First-principles data

Au2BaPtRb [Cmcm] | DFT (r2SCAN) | ρ_calc: 8.86 g/cm³ | crystal binding energy relative to isolated atoms: 3.63 eV/atom | density of states at the Fermi level: 0.468 per eV per atom
MnSiTb [P4/nmm] | DFT (r2SCAN) | shear elastic modulus: 64 GPa | modulus of elasticity in tension: 153 GPa